Simulation summary

- β-Sn [I41/amd]: PW91 N(E) within ~0.2 eV of EF 0.501 states/eV per atom, average Fermi velocity 12.37 10⁵ m/s
- Zr3NbN4 [Pm-3m]: PBEsol N(E) within ~0.2 eV of EF 0.397 states/eV per atom
- L10 PdAu [P4/mmm]: r²SCAN (remark: doubtful) N(E) within ~0.2 eV of EF 0.558 states/eV per atom
- C15 ZrW2, (110) in-plane biaxial strain of -0.5%: PBEsol N(E) within ~0.2 eV of EF 0.461 states/eV per atom, intraband plasma frequency ωp (isotropic average) 4.737 eV, directionally averaged resistivity–mean free path product 14.19 10⁻¹⁶ Ω m², E_strained − E_unstrained 1.020 meV atom⁻¹, mean in-plane stress (negative in compression) -1.815 GPa
- tetragonal W7Ta [P-4m2]: PBEsol N(E) within ~0.2 eV of EF 0.430 states/eV per atom, Hill shear modulus 131.7 GPa, E_Hill 345.1 GPa, C11 603.0 GPa, C12 159.1 GPa, C13 155.7 GPa
- hcp Ru [P63/mmc], at 9 GPa: PBE N(E) within ~0.2 eV of EF 0.684 states/eV per atom, average Fermi velocity 7.731 10⁵ m/s
- purple plague (AuAl2) [Fm-3m], at 7.5 GPa: LDA (VWN) N(E) within ~0.2 eV of EF 0.296 states/eV per atom, average Fermi velocity 10.91 10⁵ m/s
- HfF2 [I4/mmm]: LDA N(E) within ~0.2 eV of EF 0.554 states/eV per atom, average Fermi velocity 3.675 10⁵ m/s, intraband plasma frequency ωp (isotropic average) 4.426 eV, Drude plasma frequency for light polarized in the basal plane 3.092 eV, Drude ħω_p (c-axis component) 6.295 eV, directionally averaged resistivity–mean free path product 10.76 10⁻¹⁶ Ω m²
- Ti2CGe MAX phase, at 9 GPa: vdW-DF-cx (remark: doubtful) N(E) within ~0.2 eV of EF 0.363 states/eV per atom
- AlB2-type VB2 [P6/mmm], -0.75% uniaxial strain along [11-20]: PBE N(E) within ~0.2 eV of EF 0.393 states/eV per atom, average Fermi velocity 5.014 10⁵ m/s
- orthorhombic HfTiSi4 [F222]: r²SCAN N(E) within ~0.2 eV of EF 0.317 states/eV per atom, Hill shear modulus 113.1 GPa, E_Hill 268.4 GPa, intraband plasma frequency ωp (isotropic average) 5.567 eV, directionally averaged resistivity–mean free path product 12.19 10⁻¹⁶ Ω m², Poisson's ratio (Hill) 0.187
- alpha-Ta2C [P-3m1]: PBEsol N(E) within ~0.2 eV of EF 0.232 states/eV per atom, average Fermi velocity 4.414 10⁵ m/s, intraband plasma frequency ωp (isotropic average) 3.588 eV, Drude plasma frequency for light polarized in the basal plane 3.457 eV, Drude ħω_p (c-axis component) 3.838 eV, directionally averaged resistivity–mean free path product 22.70 10⁻¹⁶ Ω m²
- tetragonal NaAlSi [P4/nmm]: r²SCAN+rVV10 N(E) within ~0.2 eV of EF 0.103 states/eV per atom
- hexagonal YGa2 [P6/mmm], at 1 GPa: PBEsol N(E) within ~0.2 eV of EF 0.415 states/eV per atom, average Fermi velocity 6.361 10⁵ m/s, intraband plasma frequency ωp (isotropic average) 4.897 eV, Drude plasma frequency for light polarized in the basal plane 5.190 eV, Drude ħω_p (c-axis component) 4.250 eV, directionally averaged resistivity–mean free path product 14.29 10⁻¹⁶ Ω m²
- tetragonal CaRh2P2 [I4/mmm]: PBEsol N(E) within ~0.2 eV of EF 0.568 states/eV per atom, Hill shear modulus 80.00 GPa, E_Hill 204.0 GPa, C11 240.8 GPa, C12 93.88 GPa, C13 108.4 GPa
- tetragonal WSiC2 [P-4m2]: revPBE N(E) within ~0.2 eV of EF 0.688 states/eV per atom, average Fermi velocity 3.957 10⁵ m/s
- orthorhombic SbAl [Pmmn]: r²SCAN (remark: doubtful: it relaxed to a cell whose proportions differ from the given one's by over 8%) N(E) within ~0.2 eV of EF 0.375 states/eV per atom, average Fermi velocity 9.304 10⁵ m/s, intraband plasma frequency ωp (isotropic average) 6.408 eV, directionally averaged resistivity–mean free path product 12.94 10⁻¹⁶ Ω m²
- tetragonal WRuN [P4/nmm]: PBEsol N(E) within ~0.2 eV of EF 0.680 states/eV per atom
- Li2AuGe [F-43m]: PBEsol N(E) within ~0.2 eV of EF 0.256 states/eV per atom, average Fermi velocity 9.759 10⁵ m/s, Hill shear modulus 35.81 GPa, E_Hill 92.16 GPa, C11 90.31 GPa, C12 62.88 GPa
- tetragonal RuO2 [P42/mnm], (001) in-plane biaxial strain of +3%: LDA N(E) within ~0.2 eV of EF 0.761 states/eV per atom, E_strained − E_unstrained 22.13 meV atom⁻¹, mean in-plane stress (negative in compression) 11.16 GPa
- hexagonal NbPt [P63/mmc], same cell size and shape as NbCu: PW91 N(E) within ~0.2 eV of EF 1.022 states/eV per atom, average Fermi velocity 3.468 10⁵ m/s
- tetragonal AlNbRu2 [P4/mmm]: LDA N(E) within ~0.2 eV of EF 0.306 states/eV per atom, average Fermi velocity 4.569 10⁵ m/s
- trigonal Hg3Sb2 [P-3m1]: PBEsol N(E) within ~0.2 eV of EF 0.442 states/eV per atom
- hexagonal NiTe [P63/mmc], same cell size and shape as PdTe: PBE (remark: doubtful) N(E) within ~0.2 eV of EF 0.800 states/eV per atom